DFT results

[r2SCAN on r2SCAN+rVV10 geometries] a free-standing (001) film of 6 cation layers cut from monoclinic (P21/c) ZrO2, 2×1 cell, bare, doped with 1 Al for Zr and 1 F for O per 54 Å² cell, dopants in the outermost cation layer (remark: the same calculation in r2SCAN+rVV10 missed its lab check): segregation energy from the film's middle (negative if favorable) = -1.644 eV per Al
[one-shot HSE06 on r2SCAN+rVV10 orbitals and geometries] free-standing (010) slab of polar orthorhombic (Pca21) HfO2 with 6 cation layers, polar axis c, 2×1 cell, bare, doped with 2 Al for Hf and 1 O vacancy per 53 Å² cell, dopants in the second cation layer at the face with the higher vacuum level before doping (remark: the same calculation in r2SCAN+rVV10 missed its lab check; the doped film is only metastable with the dopants in the middle): segregation energy from the film's middle (negative if favorable) = -0.135 eV per Al